Calculations on diffusion of the pair of substitutional Si and a vacancy on Al sites along the (211) twin boundary in θ-CuAl2 with RPBE (remark: not checked against measurements) yield a ΔE_seg (reference: same defect in bulk CuAl2, negative = segregation favored) of -0.58 eV.